First-principles data

When CuAu-I ordered InGaAs2 is calculated with DFT-PBEsol, the volume is 25.4 Å³/atom. When monoclinic CdZn3SeSTe2 (Cm) is calculated with PBE0, the calculated widest gap near the Fermi level is 2.209 eV and the calculated gap between filled and empty levels is 2.209 eV. When Zn2SSe (P63mc) is calculated with HSEsol, the calculated smallest direct gap is 2.385 eV. We ran DFT-PBE on the rhombohedral InAlBi2(11-20) surface (R-3m) (8.5 Å thick film) and found that its mean distance to the nearest neighbour is 2.961 Å, its distance between the film's outermost nuclei is 7.277 Å and its shortest distance between two atoms is 2.884 Å.